Calculated properties

With DFT (PBEsol), we obtain for the band of the Hf-N stretch of NH bonded to Hf and N (mixed with the motion of the slab's own bonds; one mode per cell) at the reacting site after the step O-HfCl3* + Me2NNH2 → O-HfCl2(NHNMe2)* + HCl (earlier: HfCl4 binds at O-H and loses Cl as HCl) on α-cristobalite SiO2(101) surface with 4.9 single silanol groups per nm² (1.6 nm² supercell) (remark: such values missed their lab check in r2SCAN+rVV10; the product may have lower forms; less sure, as it couples to atoms that were held) a harmonic wavenumber of 650 cm-1.